P vacancy near the Al2O3/In-terminated InP(001) interface, 2.0 Å below interface 1 on the InP side, top Al2O3/cation-terminated InP(001) interface by DFT-HSE06 (remark: one site in one model; a metastable level; this method missed its lab check) => Fermi level position above the InP VBM where the stable charge state changes between +3 and +2 0.58 eV